| Formula | Symmetry | System | Theory | Result |
|---|---|---|---|---|
| MnAu2Ga | Fm-3m | +1.2% uniaxial strain along [110] | MACE-MPA-0 (machine-learned potential) | lowest optical-branch frequency at the BZ center (negative for an imaginary mode) 72.59 cm-1 |
| SiTeS₄ | P2/m | - | rev-vdW-DF2 | lowest optical-branch frequency at the BZ center (negative for an imaginary mode) 103.9 cm-1 |
| Y₂ZnSi | Amm2 | - | PBEsol | lowest optical-branch frequency at the BZ center (negative for an imaginary mode) 126.2 cm-1; electron-phonon coupling strength λ 0.412; mean free path le of conduction electrons at room temperature 2.586 nm |
| ScO2 | P-1 | +1% uniaxial strain along [001] | r²SCAN | lowest optical-branch frequency at the BZ center (negative for an imaginary mode) 90.37 cm-1 |